Simulation summary

r2SCAN meta-GGA gives V2Mn3Ga in Cmmm an energy of the cheapest swap of two unlike atoms of -0.12 eV. r2SCAN meta-GGA predicts that the Fe-Pt compound Fe2Pt in No. 141 has an energy of the cheapest swap of two unlike atoms of 0.28 eV. r2SCAN meta-GGA predicts that the manganese iron germanide Mn4FeGe3 in No. 188 (elements: metals) has an energy of the cheapest swap of two unlike atoms of -0.13 eV. r2SCAN meta-GGA gives the Zr-Co compound Zr7Co3 in No. 186 an energy of the cheapest swap of two unlike atoms of 1.59 eV. r2SCAN meta-GGA predicts that the silver mercury aluminum sulfide AgHg2AlS4 in No. 121 has an energy of the cheapest swap of two unlike atoms of 0.23 eV. r2SCAN meta-GGA gives the hafnium thallium nitride Hf2TlN in No. 194 (elements: metals) an energy of the cheapest swap of two unlike atoms of 3.86 eV. r2SCAN meta-GGA gives the Sc-Co-Ru compound Sc4Co3Ru in No. 229 (elements: metals) an energy of the cheapest swap of two unlike atoms of -0.07 eV. r2SCAN meta-GGA gives half-Heusler MnNiSb in F-43m (remark: another defect is cheaper) an energy of the cheapest swap of two unlike atoms of 2.00 eV. r2SCAN meta-GGA gives the Sr-Rh-Zn compound SrRh2Zn9 in No. 141 an energy of the cheapest swap of two unlike atoms of 0.43 eV. r2SCAN+rVV10 gives zinc-blende aluminum arsenide an energy of the cheapest swap of two unlike atoms of 4.67 eV. r2SCAN meta-GGA gives the La-Sn compound La2Sn3 in No. 2 (remark: another defect is cheaper) an energy of the cheapest swap of two unlike atoms of 2.24 eV. r2SCAN meta-GGA predicts that half-Heusler ScNiSb (remark: another defect is cheaper) has an energy of the cheapest swap of two unlike atoms of 6.48 eV.